1. Li3PSO3 in Cm: PBEsol (remark: doubtful: the cell and its end members may not have kept one structure) energy of mixing ΔE_mix (reference states: Li₃PO₄ and Li₃PS₄, both in space group I4̄2m) 55.53 meV/atom